First-principles data

According to r²SCAN+rVV10//rev-vdW-DF2, CH3CH(CH3)CH3* → CH3C(CH3)CH3* + H* on Al/Ru-terminated RuAl(110) (remark: the same calculation in rev-vdW-DF2 missed its lab check; the slab's lower magnetic state isn't used) has an E_a from the adsorbed reactant of 0.86 eV and a TS energy vs. gas-phase reactant of 0.21 eV.
According to RPBE//rev-vdW-DF2, CH2CHNCH2* → CH2NCHCH* + H* on the Al-terminated Ni2Al3(10-11) surface has an E_a from the adsorbed reactant of 1.38 eV and a TS energy vs. gas-phase reactant of -0.95 eV.
According to optB88-vdW//rev-vdW-DF2, dissociation of adsorbed BHOC(CH3)(CHC(CH3)(O)) into adsorbed BOC(CH3)(CHC(CH3)(O)) and an adsorbed H atom on the (100) surface of Ir (remark: the same calculation in rev-vdW-DF2 missed its lab check; the saddle is mainly another motion than the bond's breaking) has an E_a from the adsorbed reactant of 0.12 eV.
At the optB88-vdW//rev-vdW-DF2 level, the reaction Al(C2H5)3* → Al(C2H5)2* + C2H5* on Al-terminated θ-CuAl2(001) precovered with 2.2 Me-amd per nm² (1.83 nm² cell, Me-amd: N,N'-dimethylacetamidinate) (remark: the same calculation in rev-vdW-DF2 missed its lab check on clean surfaces' barriers; the surface itself rearranges; the layer has a lower arrangement that the search missed; the barrier may be too high, as the path starts above the reactants' lowest state; the saddle has no imaginary mode on a rigid slab; the layer rearranges into a higher form than its reference, and a lower one may exist) shows an E_a from the adsorbed reactant of 0.71 eV.
At the r²SCAN+rVV10//rev-vdW-DF2 level, Rh(CH2CHCH2)(CO)2* → Rh(CH2CHCH2)(CO)* + CO* on CH2CHCH2/Rh(211) (CH2CHCH2 precoverage = 1.9 nm⁻²) (in-plane cell area 1.07 nm²) (remark: the same calculation in rev-vdW-DF2 missed its lab check on clean surfaces' barriers; the layer rearranges into a higher form than its reference, and a lower one may exist; the slab's lower magnetic state isn't used) shows an E_a from the adsorbed reactant of 0.24 eV, a TS energy vs. gas-phase reactant of -3.85 eV and a ΔΔE_TS (covered − clean, each vs. gas phase) of 0.92 eV.
At the rev-vdW-DF2 level, the reaction Ru(EtCp)(dmpd)* → Ru(cyclo[C(CH2CH3)CCHCHCH])(dmpd)* + H* on Ru(10-15) precovered with 5.9 CO per nm² (1.69 nm² cell, dmpd: 2,4-dimethylpentadienyl) (remark: this method missed its lab check on clean surfaces' barriers; the barrier may be too high, as the path starts above the reactants' lowest state) shows an E_a from the adsorbed reactant of 1.64 eV.
At the optB88-vdW//rev-vdW-DF2 level, AlI3* → AlI2* + I* on NiAl(110) (Al/Ni-terminated) with 1.2 nm⁻² of preadsorbed 1,4-diisopropyl-1,4-diazabutadiene (1.64 nm² cell, iPr-dad: 1,4-diisopropyl-1,4-diazabutadiene) (remark: the same calculation in rev-vdW-DF2 missed its lab check on clean surfaces' barriers; an adsorbed state may be short-lived; an earlier saddle may be higher) shows an E_a from the adsorbed reactant of 0.14 eV.
According to RPBE//rev-vdW-DF2, CH3I* → CH3* + I* on Co/Si-terminated CoSi2(110) has an E_a from the adsorbed reactant of 1.10 eV and a TS energy vs. gas-phase reactant of 0.87 eV.
At the rev-vdW-DF2 level, the reaction SiCl2F2* → SiCl2F* + F* on Ni/Si-terminated NiSi(010) (axes b < a < c) (remark: this method missed its lab check; the path may rise further; only an estimate, as no saddle converged) shows an E_a from the adsorbed reactant of 0.82 eV and a TS energy vs. gas-phase reactant of 0.50 eV.
According to RPBE//rev-vdW-DF2, the reaction HCOOH* → HCOO* + H* on Mo(321) precovered with 2.7 CH2CHCH2 per nm² (1.11 nm² cell) has an E_a from the adsorbed reactant of 0.29 eV, a reverse activation energy relative to the separately adsorbed products of 1.69 eV and a ΔΔE_TS (covered − clean, each vs. gas phase) of -0.11 eV.
According to rev-vdW-DF2, the elementary reaction MoO2Br2* → MoOBr2* + O* on Si-terminated MoSi2(112) (tetragonal phase) at a preadsorbed Si coverage of 16.9 nm⁻² (in-plane cell area 1.24 nm²) (remark: this method missed its lab check on clean surfaces' barriers; the surface itself rearranges; the layer rearranges into a lower form than its reference; the layer has a lower arrangement that the search missed; the barrier may be too high, as the path starts above the reactants' lowest state; counts from the reactant's rearranged layer; the top may be too high, as its layer is in a higher form than the reactant's) has an E_a from the adsorbed reactant of 0.47 eV.
At the r²SCAN+rVV10//rev-vdW-DF2 level, the reaction Hf(N(CH3)2)2Cp(NH)* → Hf(HN(CH3)2)(N(CH3)2)CpN* on Hf/N-terminated HfN(100) (remark: the same calculation in rev-vdW-DF2 missed its lab check; the barrier may be far too high, as the path may not begin at the reactant's lowest pose; further bonds break past the saddle) shows an E_a from the adsorbed reactant of 2.56 eV.